DFT results

Q: What does HSE give for Hf4InGa [Cmmm] (+2.4% uniaxial strain along [010])?
A: The computed bandgap is 0.00 eV.